{"compound": "ordered Ge0.5Si0.5C", "space_group": "R3m, No. 160", "method": "PET-OMAD-S (machine-learned potential)", "volume [Å³ per atom]": 11.1}
{"compound": "Pd2Rb4Se3S", "space_group": "Cm, No. 8", "method": "r²SCAN", "mean distance from S to its 2 nearest neighbours [Å]": 2.402, "mean distance from Se to its 2 nearest neighbours [Å]": 2.502}
{"compound": "ordered Hf0.5Zr0.5Pd", "space_group": "Pmmm, No. 47", "method": "HSE06", "transverse speed of sound in a polycrystal [km/s]": 1.695, "elastic Debye temperature [K]": 215.9}
{"compound": "NbV5", "space_group": "Cmmm", "method": "HSE06", "calculated band gap [eV]": 0.00}
{"compound": "YBa2S3", "space_group": "P-3m1, No. 164", "method": "PET-OMat-S (machine-learned potential)", "formation energy [eV per atom]": -2.02}
{"compound": "anti-CdI2-type Ti2O", "system": "uniaxial strain ε = +1% along [1-100]", "method": "r²SCAN", "lowest optical phonon at the zone centre (negative if imaginary) [cm⁻¹]": 167.9}
{"compound": "TeS2", "space_group": "C2, No. 5", "system": "+6.75% [001]/[010] shear strain", "method": "r2SCAN+D3(BJ)", "remark": "doubtful: it relaxed to a cell whose proportions differ from the given one's by over 8%", "calculated band gap [eV]": 1.25}
{"compound": "HfSrP2", "space_group": "R-3m, No. 166", "method": "HSE06", "formation energy [eV per atom]": -1.35}